Computed values

Calculations on OS3Sr4 in #12 with r2SCAN yield an E_f of -2.39 eV/atom.
With vdW-DF-cx, we obtain for Hf2Se4Br3Cl in P1 (remark: doubtful: it includes the strain energy of another functional's geometry) an E_f of -1.27 eV/atom.
With HSE06, we obtain for TaNiGa in F-43m an E_f of -0.39 eV/atom.
Calculations on C3SiW4 in #42 with RPA@r2SCAN yield an E_f of 0.19 eV/atom.
Calculations on InAlS3 in R3c with PET-OMat-S (machine-learned potential) yield an E_f of -0.74 eV/atom.
Calculations on Ga3AlBSb5 in R3m with r2SCAN+SOC (remark: doubtful: it includes the strain energy of another functional's geometry) yield an E_f of -0.02 eV/atom.
With PET-OMat-S (machine-learned potential), we obtain for SnGe5Si2 in P3m1 an E_f of 0.06 eV/atom.
Calculations on Ag3Br4Cu in #215 with MS0 yield an E_f of -0.33 eV/atom.
With LDA, we obtain for Au2MgSe4Si in #121 (remark: doubtful: it includes the strain energy of another functional's geometry) an E_f of -0.32 eV/atom.
With PET-OMat-S+D3(BJ) (machine-learned potential), we obtain for Ga3PSb2 in #156 an E_f of -0.12 eV/atom.
With PBEsol, we obtain for K2SSe5Sn2 in #1 an E_f of -0.63 eV/atom.
With r2SCAN+D3(BJ), we obtain for Li2TlPO4 in I-42m an E_f of -2.14 eV/atom.